| Compound | Space group | Case | Theory | Remark | Result |
|---|---|---|---|---|---|
| hcp Cd | - | under 6 GPa | PBEsol | doubtful: the k-mesh, or the interpolation on it, may be too coarse | density of states N(E) averaged over approximately EF ± 0.2 eV 0.282 states/eV per atom; average Fermi velocity 11.52 10⁵ m/s; intraband plasma frequency ωp (isotropic average) 8.389 eV; basal-plane Drude plasma energy ħω_p 7.316 eV; Drude plasma energy ħω_p along the c axis 10.20 eV; orientation-averaged ρλ product 10.07 10⁻¹⁶ Ω m² |
| Sn₄SSe₂Te | C2/m, monoclinic | - | PET-OMAD-S (machine-learned potential) | - | G_VRH 23.48 GPa; Hill-averaged Young's modulus 60.88 GPa; Poisson's ratio (Voigt–Reuss–Hill average) 0.297; polycrystalline longitudinal elastic wave velocity vl 3.631 km s⁻¹; polycrystalline transverse sound velocity 1.953 km s⁻¹; Debye temperature from elastic wave velocities 217.1 K |
| LaZrCo2 | P4/mmm | - | PBEsol+SOC | - | calculated bandgap 0.00 eV |
| mercury magnesium telluride (HgMg₃Te₄) | Amm2, orthorhombic | +2% uniaxial deformation along [001] | r²SCAN | - | strain energy 0.976 meV/atom; σ_uniaxial (tensile > 0) 0.473 GPa |